Calculated properties

Crystal & Space group & System & Theory & Remark & Result \\
\hline
Pd2Cu & I4/mmm & (001) surface, 11.0 Å film & PBEsol & - & workfunction 5.24 eV \\
Hf₂NbIr₉ & P3̄m1 & - & AM05 & - & enthalpy of formation -0.74 eV atom⁻¹ \\
SrAgAl₆ & P4/mmm & neutral Va(Sr), 32-atom host supercell & r²SCAN & - & average outward breathing displacement of the defect's nearest neighbours -0.030 Å; maximum host-atom displacement Δr_max 0.090 Å \\
Ti4Mo3 & Cm & (010) surface, 7.9 Å film & HSE06 & - & theoretical E_gap 0.00 eV \\
SrZrCu₁₀ & Pmmm & Ag(Cu) (site 2 of 5), substitution level 1/20 & PBEsol & - & N(E) within ~0.4 eV of EF 0.547 states/eV per atom \\
Y₃CuAl₅ (101̄0) surface & P6̄2m & 12.0 Å thin film & r2SCAN+D3(BJ)-ATM & doubtful & N(E) within ~0.2 eV of EF 0.443 states/eV per atom \\
RuIr₃ (112̄0) surface & R3̄m & 8.1 Å thin film & PBEsol & - & workfunction 4.85 eV \\
RbZnInAs₂ & C2/m & - & HSE06 & - & unit-cell parameter a 13.87 Å; cell length b 4.314 Å; length of lattice vector c 10.01 Å; theoretical density 4.659 g/cm3; mean nearest-neighbour distance 2.766 Å; ∠(a, c) of the conventional cell 98.44 deg \\
Zr₂MnZn & P4/mmm & neutral Va(Mn), 32-site supercell, all Δμ = 0 relative to the elemental phases & SevenNet-0 (machine-learned potential) & - & formation energy E_f 0.95 eV \\
Co₄ZnGa₃ & P4/mmm & neutral Va(Zn), 32-atom host supercell & PBEsol & - & average outward breathing displacement of the defect's nearest neighbours -0.066 Å; maximum host-atom displacement Δr_max 0.078 Å \\
Ta2Ge & Pnma & - & r²SCAN & - & atomic volume 16.9 Å³/atom \\
InGaBP₃ & Cm & neutral Hᵢ, 36-atom host supercell & HSE06 & - & theoretical largest gap near EF 0.619 eV; theoretical energy of the lowest unoccupied state relative to the highest occupied state 0.619 eV; net spin magnetic moment per cell 1 Bohr magnetons; largest single-site spin moment (m_max) 0.332 Bohr magnetons \\